Calculated properties

SrGeSe<sub>2</sub> in No. 8 was studied in r2SCAN0, where its volume equals 28.5 Å³/atom. NiPtCu<sub>8</sub> in No. 83 (+0.8% biaxial strain in the (001) plane) was studied in GGA-PBEsol, where its energy relative to the unstrained cell equals 0.653 meV/atom and its mean in-plane stress, positive in tension equals 1.091 GPa. Na<sub>5</sub>PS in No. 123 was studied in r2SCAN meta-GGA, where its volume equals 21.7 Å³/atom. MgZnPb<sub>2</sub>Br<sub>8</sub> in No. 12 (-4.5% uniaxial strain along [010]) was studied in B1WC, where its computed band gap equals 3.28 eV. Zr<sub>2</sub>Pt<sub>2</sub>PbSi in No. 160 was studied in PET-OMat-S (machine-learned potential) (remark: without LO-TO splitting), where its highest zone-center phonon frequency equals 282 cm-1. GeTe<sub>2</sub> (germanium ditelluride) in No. 14 (at 1.5 GPa) was studied in rVV10 (remark: without LO-TO splitting), where its highest zone-center phonon frequency equals 212 cm-1. LuCu<sub>4</sub>In in No. 216 (+3.6% biaxial strain in the (001) plane, other dimensions held) was studied in PET-MAD-S 1.6 (machine-learned potential), where its energy relative to the unstrained cell equals 26.62 meV/atom and its mean in-plane stress, positive in tension equals 7.400 GPa. GeSi<sub>7</sub> in No. 146 was studied in r2SCAN meta-GGA, where its density of states within about 0.2 eV of the Fermi level equals 0.055 states/eV per atom, its shear modulus (Hill average) equals 73.01 GPa, its Young's modulus (Hill average) equals 172.0 GPa, its elastic constant C11 equals 185.9 GPa, its elastic constant C12 equals 39.16 GPa and its elastic constant C13 equals 41.43 GPa. KBaBi in F-43m was studied in GGA-PBEsol, where its mean electron effective mass equals 0.18 m_e. LaMnFeSn<sub>2</sub> in No. 119 was studied in r2SCAN meta-GGA (remark: not the ground state), where its lowest optical phonon at the zone centre (negative if imaginary) equals -37.63 cm⁻¹. In<sub>3</sub>SbSe<sub>2</sub> in No. 139 (+0.8% uniaxial strain along [110]) was studied in GGA-PBEsol (remark: without LO-TO splitting), where its highest zone-center phonon frequency equals 153 cm-1. Within r2SCAN meta-GGA, Sb<sub>3</sub>Al<sub>2</sub>PAs<sub>4</sub> in No. 160 is found to have a density of states within about 0.2 eV of the Fermi level of 0.326 states/eV per atom. Zr<sub>2</sub>NiAu in No. 99 was studied in revTPSS (remark: doubtful: it includes the strain energy of another functional's geometry), where its formation energy equals -0.38 eV/atom. RbCuAg<sub>2</sub>TeSe in No. 8 was studied in DFT-LDA, where its longitudinal speed of sound in a polycrystal equals 2.515 km/s, its transverse speed of sound in a polycrystal equals 1.425 km/s and its elastic Debye temperature equals 154.2 K. Ca4AsP11 in P1 was studied in GGA-PBEsol, where its bulk modulus equals 34 GPa. MgZnS<sub>2</sub> in No. 33 (+1% biaxial strain in the (001) plane) was studied in r2SCAN meta-GGA (remark: without LO-TO splitting), where its highest zone-center phonon frequency equals 356 cm-1. Within optB88-vdW, OsHBr<sub>6</sub> in No. 12 (at 2 GPa) is found to have a net magnetic moment of 0.00 μB/atom. TaNb2Cr2Mo in Cmmm was studied in DFT-LDA, where its computed band gap equals 0.00 eV. YNbGe in P4/nmm was studied in r2SCAN meta-GGA, where its resistivity times mean free path, ρλ (along c) equals 11.65 10⁻¹⁶ Ω m². Within AM05, PbHg3Te4 in P-43m is found to have a formation energy of -0.14 eV/atom. BeCdZnTe<sub>2</sub>Se in No. 5 was studied in HSE06 hybrid DFT, where its computed smallest direct gap equals 2.135 eV. Within r2SCAN meta-GGA, Na2CdGeSe4 in I-42m is found to have a volume of 24.4 Å³/atom. Sr<sub>2</sub>AgAuNi<sub>2</sub>Si<sub>4</sub> in No. 21 was studied in SevenNet-l3i5 (machine-learned potential) (remark: without LO-TO splitting), where its highest zone-center phonon frequency equals 324 cm-1. 3R-Lu<sub>2</sub>CCl<sub>2</sub> was studied in DFT-LDA (remark: without LO-TO splitting), where its highest zone-center phonon frequency equals 560 cm-1.